ErIrGe2 (No. 71) by r2SCAN meta-GGA => Δω = ω(compressed) − ω0 of the highest Raman-active mode at 1% linear compression 19.6 cm-1